Computed values

HSE06 gives In2B3N5 (I-4m2) a heat of formation of -0.13 eV per atom. SCAN0 gives ordered CdSn0.5Ge0.5P2 (I-4) a computed E_g^dir of 2.326 eV. HSE06 predicts that BaVO2 (R-3m) (remark: not the ground state) has a largest on-site spin moment of 2.398 Bohr magnetons. PBEsol predicts that ZrNbSe4 (I-4m2) (uniaxially strained by -1.5% along [001]) has an E_strained − E_unstrained of 1.123 meV/atom and a σ (uniaxial, tension positive) of -1.119 GPa.